Within rMS-RPBEl, CdZn2Se2Te (space group P3m1) is found to have a formation enthalpy of -0.5 eV per atom.
hexagonal scandium palladium silicide (ScPdSi) (space group P$\bar{6}$m2, #187) was studied in LDA, where its formation enthalpy equals -1.0 eV per atom.
monoclinic MgCdZnSe$_{2}$S (space group C2, #5) was studied in GGA-PBEsol, where its reciprocal of the direction-averaged inverse hole effective mass equals 0.340 m_e, its shear modulus (VRH average) equals 18.98 GPa, its Hill Young's modulus E$_{H}$ equals 51.28 GPa, its maximum zone-centre phonon frequency ω$_{max}$ of the modelled cell equals 338.6 cm⁻¹, its mixing enthalpy with respect to Imm2 MgCdZnS$_{3}$ and Imm2 MgCdZnSe$_{3}$ equals 6.866 meV/atom and its Poisson's ratio (Hill) equals 0.351.
In2Al4P3As3 (space group P3m1) (+2% biaxial strain in the (0001) plane) was studied in HSE, where its softest optical mode frequency at q = 0 (negative if unstable) equals 39.73 cm⁻¹.
Within GLLB-SC, Mg2SeTe (space group R-3m) (-2.4% biaxial strain in the (0001) plane, other dimensions held) is found to have a computed minimum direct band gap of 2.619 eV.
tetragonal SnGeN$_{2}$ (space group I$\bar{4}$2d, #122) was studied in GGA-PBEsol, where its DOS within ~0.2 eV of E$_{F}$ equals 0.035 states/eV per atom.
tetragonal calcium carbide (CaC$_{2}$) (space group P4$_{2}$/mnm, #136) was studied in HSE, where its computed band gap equals 3.2 eV.
Within r2SCAN+rVV10, AgSn2Te3 (space group Immm) (+1% uniaxial strain along [010]) is found to have a DOS within ~0.2 eV of E$_{F}$ of 0.370 states/eV per atom.
Within HSE, MgBe2ZnSe2S2 (space group P2) is found to have a computed band gap of 3.6 eV.
Within HSE, tetragonal K$_{2}$SeI$_{4}$ (space group I4/mmm, #139) is found to have a computed minimum direct band gap of 2.551 eV.
Within rVV10, Zr2TiSnS6Se2 (space group Cm) is found to have a compression modulus of 36 GPa.
tetragonal calcium rhodium thallium silicide (CaRh$_{2}$TlSi) (space group I4mm, #107) (at a pressure of 5 GPa) was studied in GGA-PBEsol, where its softest optical mode frequency at q = 0 (negative if unstable) equals 106.1 cm⁻¹.
rhombohedral yttrium indium aluminum nitride (Y$_{2}$In$_{2}$AlN$_{5}$) (space group R$\bar{3}$m, #166) was studied in r²SCAN (remark: doubtful), where its m$_{e}$* equals 0.42 m_e.
hexagonal NaGeAs (space group P6$_{3}$mc, #186) was studied in PET-OMat-S (machine-learned potential), where its compression modulus equals 33 GPa.
Within PET-OMAD-S (machine-learned potential), orthorhombic intermetallic CoAl$_{3}$ (space group Cmcm, #63) is found to have an average volume per atom of 13 Å3/atom.
Within GGA-PBEsol, Hf2Cr3Mn (space group R-3m) is found to have a DOS within ~0.2 eV of E$_{F}$ of 0.691 states/eV per atom, a shear modulus (VRH average) of 75.52 GPa, a Hill Young's modulus E$_{H}$ of 202.5 GPa, an elastic stiffness constant C$_{11}$ of 311.6 GPa, an elastic stiffness constant C$_{12}$ of 159.7 GPa and an elastic stiffness constant C$_{13}$ of 160.7 GPa.